First-principles data

Compound, Symmetry, Theory, Average nearest-neighbor distance at the 12-coordinate Sn site [Å]
Sn2CuIn2, "C2/m, No. 12", PBEsol, 3.504